First-principles data

HSE06 hybrid DFT predicts that Cs2K2Zn4Sb3P (Cm) (remark: doubtful: it includes the strain energy of another functional's geometry) has an E_mix (ref. CsKZn2Sb2 and CsKZn2P2, both P-3m1) of 25.15 meV/atom.